Task: estimate the PBEsol ΔSCF on HSE06 geometries result for a Ga atom (bonded to 4 O at 1.79 to 1.95 Å; 6.1 Å from the defect's centre; 1.1 Å into the amorphous In3GaZn2O8 from the interface) at an O vacancy with added H (charge +3; 0.3 Å into the amorphous HfO2 from the interface) in a stack of amorphous In<sub>3</sub>GaZn<sub>2</sub>O<sub>8</sub> capped with amorphous HfO<sub>2</sub> (remark: atoms' shifts narrowly missed their lab check; one small model of the interface; includes a wider rearrangement of the stack; atoms move off their sites; the passivant doesn't stay bonded at the defect).
Answer: core-level Ga 2p binding-energy shift (relative to the same atom without the defect) 0.46 eV, initial-state part of the Ga 2p shift (relative to the same atom without the defect) 0.52 eV and final-state (screening) part of the Ga 2p shift (relative to the same atom without the defect) -0.06 eV

Q: What does r2SCAN give for an O atom (bonded to 3 In and 1 Zn at 2.05 to 2.23 Å) in amorphous InGaZnO4 (cooled at 3 K/ps) (defect-free, quenched sample 4) (remark: such values missed their lab check; a learned potential made the glass)?
A: The quadrupole coupling C_Q of ¹⁷O is 2.20 MHz and the field-gradient asymmetry η is 0.43.

Task: estimate the transition-state theory on r2SCAN+rVV10 (no better than guessing on published processes) result for the initial uptake of (cyclopentadienyl)tris(dimethylamido)hafnium after the inhibitor trimethoxy(propyl)silane (100 Pa; a full layer wherever it stays) on bare Ru(0001) versus amorphous HfO2 with 6.7 OH per nm² (precursor at 10 Pa) (remark: this method missed its lab check on sticking probabilities; first steps on ideal surfaces, not a film's selectivity; one patch of a glass that a learned potential made; this approach missed its lab check on selectivity; uptake on Ru(0001) may be too high).
Answer: log10 of the uptake rate on Ru(0001) over that on HfO2 (150 °C) 17.9

Task: estimate the transition-state theory on optB88-vdW//r2SCAN+rVV10 result for the reaction N-H* + MoO2(acac)2 → N-MoO2(acac)* + Hacac (MoO2(acac)2 = bis(acetylacetonato)dioxomolybdenum) on AlN(0001), with NH2 on three in four of the top Al atoms and NH3 on the rest (1.00 nm² cell, gas at 10 Pa) (remark: r2SCAN+rVV10 missed its lab check on sticking probabilities; a higher saddle may lie on the way; an unconfirmed saddle; an upper limit; crowded by its periodic images; from a constrained structure, not a true saddle; the polar slab has an unscreened field).
Answer: Arrhenius activation energy of the reaction from the adsorbed state (250 °C) 1.86 eV and log10 of the rate constant of the reaction from the adsorbed state in s⁻¹ (250 °C) -6.2

Task: estimate the DD-RSH-CAM result for Mn on Ti's site in anatase TiO2 in I41/amd (remark: this method missed its lab check on levels).
Answer: emission width at 300 K (electron capture at charge 0) 0.82 eV

Q: What does r2SCAN+rVV10 give for CO on amorphous Si<sub>2</sub>N<sub>2</sub>O with 1.7 NH<sub>2</sub>/nm², 3.4 OH/nm² and 3.4 NH/nm² (adsorbed without dissociation, 0.85/nm²) (remark: not checked against measurements; one small patch, and a learned potential made the glass; the surface is metastable, as it has a lower form; at best metastable, as a reacted form is lower in r2SCAN+rVV10)?
A: The adsorption energy (negative if bound) is -0.24 eV.

Task: estimate the r2SCAN+rVV10 result for perovskite-phase CaZrO<sub>3</sub> (P21/m phase, (001) film, biaxial strain of -1%, a ≤ b in pseudocubic notation) (remark: this method missed its lab check; r2SCAN+rVV10 missed a lab check of how strain shifts anatase's soft mode).
Answer: soft-mode frequency along a 199 cm-1, soft-mode frequency along b 96 cm-1, soft-mode frequency along c 126 cm-1, soft-mode share of the ionic permittivity along a 0.17, soft-mode share of the ionic permittivity along b 0.43 and soft-mode share of the ionic permittivity along c 0.16

Q: What does rev-vdW-DF2 give for Ta–H bond scission of TaH* to Ta* + H* over the Si termination of TaSi<sub>2</sub>(10-12) (remark: this method missed its lab check; the surface itself rearranges)?
A: The activation barrier from the adsorbed reactant is 0.52 eV.

Q: What does r2SCAN+rVV10 give for HfCl4 adsorbed on Si<sub>0.5</sub>Ge<sub>0.5</sub>(100)-2×1 surface with one hydrogen atom bonded to each end of every dimer (supercell area of 1.22 nm²) (remark: one random arrangement of the alloy)?
A: The shortest distance from the molecule's Hf to the surface's H is 2.31 Å.

Task: estimate the r2SCAN ΔSCF on r2SCAN+rVV10 geometries result for an F atom (bonded to Ta; one of 3 alike) of intact adsorbed TaF5 on bare Rh(111) surface (areal coverage of 1.01 per square nanometer) (remark: its lab check passed, but had no case like this).
Answer: core-level F 1s binding energy (from the Fermi level, calibrated to one measured line) 684.38 eV

Q: What does a collision-limit estimate on CCSD(T)//PBE0-D3(BJ) give for the gas-phase reaction GeMeF3 → GeMeF2 + F (remark: not checked against measurements)?
A: The log10 of an upper bound on the high-pressure rate constant in s⁻¹ (200 °C) is -42.3, the log10 of an upper bound on the high-pressure rate constant in s⁻¹ (300 °C) is -31.8 and the log10 of an upper bound on the high-pressure rate constant in s⁻¹ (400 °C) is -24.4.

Q: What does a collision-limit estimate on PBE0-D3(BJ) give for the gas-phase reaction [GaCl2(NH2)]2 → 2 GaCl2(NH2) (remark: not checked against measurements)?
A: The log10 of an upper bound on the high-pressure rate constant in s⁻¹ (200 °C) is -4.3, the log10 of an upper bound on the high-pressure rate constant in s⁻¹ (300 °C) is 0.1 and the log10 of an upper bound on the high-pressure rate constant in s⁻¹ (400 °C) is 3.3.

Task: estimate the r2SCAN+rVV10 result for Hf<sub>0.5</sub>Zr<sub>0.5</sub>O<sub>2</sub> with the monoclinic P21/c structure and dual cation substitution by La (12.5%) and W (6.25%) (zero stress, one Hf<sub>13</sub>Zr<sub>13</sub>La<sub>4</sub>W<sub>2</sub>O<sub>64</sub> special quasirandom structure (SQS)) (remark: the monoclinic phase is strongly distorted).
Answer: mean Bader charge of La 2.16 e, mean Bader charge of Hf 2.72 e, mean Bader charge of Zr 2.69 e, mean Bader charge of W 3.17 e and mean Bader charge of O -1.33 e

Q: What does r2SCAN-D4//ωB97X-D3(BJ) give for gaseous Ru(OAc) (name: (acetato)ruthenium) (remark: not checked against measurements; not a one-electron transition, so may not be a spectrum's first strong band)?
A: The vertical electron affinity is 1.05 eV and the anion vertical detachment energy is 1.44 eV.

Q: What does ωB97M-V/SMD//B3LYP-D4 give for aq. HO<sub>2</sub>⁻ oxidation of Si(SiH<sub>3</sub>)(OH)F-SiH<sub>3</sub> (Si-Si bond, Si cluster model) (microsolvated by 3 additional H2O, c(etchant) = 1 mol/L, oxidation in multiple steps) (remark: this method missed its lab check)?
A: The Gibbs energy of the reactant complex relative to the separated reactants (25 °C) is -24.0 kJ/mol, the Gibbs energy of the first transition state relative to the separated reactants (Si-O forms and 2 H transfers, 25 °C) is 17.4 kJ/mol, the Gibbs energy of the intermediate relative to the separated reactants (adduct, 25 °C) is -33.4 kJ/mol, the Gibbs energy of the second transition state relative to the separated reactants (Si-O forms, Si-Si breaks and O-O breaks, 25 °C) is -9.8 kJ/mol and the Gibbs energy of the product complex relative to the separated reactants (25 °C) is -568.1 kJ/mol.

Q: What does RPBE//r2SCAN+rVV10 give for the reaction Hf* + 4 F* + HCOOH(g) → HfF3(HCOO)(g) + HF(g) at the added Hf atom (originally bonded to 6 F) on HfF<sub>4</sub>(100) + 1 HfF<sub>4</sub> unit (cell area 1.52 nm²) (remark: r2SCAN+rVV10 missed its lab check on which materials etch)?
A: The overall reaction energy per atom removed is 0.28 eV.